DFT results

Co<sub>2</sub>FeSi<sub>6</sub> (P-3m1), +2% uniaxial strain parallel to [0001] by GGA-PBEsol -> mean strain normal to the load axis -0.648 %
Ba<sub>2</sub>O<sub>6</sub>RuSn (P4/mmm) by r²SCAN -> magnetic moment 0.21 μB/atom
Au<sub>2</sub>EuSn (Fm-3m) by GGA-PBEsol -> average band velocity magnitude at E<sub>F</sub> 3.241 10⁵ m/s, largest local spin magnetic moment μ<sub>spin</sub> 6.603 μB
Cd<sub>2</sub>CrPt<sub>2</sub>V (R3m) by PET-OMat-S (machine-learned potential) (remark: not the ground state) -> lowest zone-centre optic mode frequency (negative when imaginary) 42.96 cm-1
TaW2Mo2C5 (P-6m2), P-6m2 order with 7% unlike pairs by PET-MAD-S 1.6 (machine-learned potential) -> volume 10.7 A^3/atom
MnP-type NiSi, +2% isotropic strain within the (001) plane by GGA-PBE -> near-Fermi-level density of states (DOS, window half-width ≈ 0.2 eV) 0.264 states/eV per atom, strain energy per atom 7.710 meV atom⁻¹, average in-plane stress (tensile positive) 5.146 GPa
Al<sub>4</sub>CuIrRu<sub>2</sub> (Pmmm) by WC -> near-Fermi-level density of states (DOS, window half-width ≈ 0.2 eV) 0.292 states/eV per atom
Ag by GGA-PBE -> near-Fermi-level density of states (DOS, window half-width ≈ 0.2 eV) 0.255 states/eV per atom, average band velocity magnitude at E<sub>F</sub> 14.41 10⁵ m/s, Hill shear modulus 25.92 GPa, E<sub>Hill</sub> 70.75 GPa, elastic stiffness c11 101.6 GPa, elastic stiffness c12 80.19 GPa [lab value: shear modulus = 28 GPa (fcc), Young's modulus = 82.7 GPa (fcc), C11 = 120 GPa (fcc, single crystal, 298 K), C12 = 90 GPa (fcc, single crystal)]